| crystal | space group | system | theory | remark | result |
|---|---|---|---|---|---|
| CdAlBiTe | #160 | - | DFT-LDA | doubtful: the gap is so narrow that the bands may be inverted | hole effective mass (harmonic mean over directions) 0.046 m0 |
| ordered Cd0.75Zn0.25Te | #8 | - | PBEsol+D3 | - | calculated band gap Eg 0.85 eV |
| GaAl2As2Sb | #44 | +3.6% (010) biaxial strain | PET-OMAD-S (machine-learned potential) | - | E_strain 24.07 meV/atom; mean in-plane stress σ∥ (positive = tensile) 4.145 GPa |
| GeHfO3 | #160 | - | DFT (PBEsol) | - | isotropic aggregate VS 2.548 km s⁻¹; θD^el 353.6 K |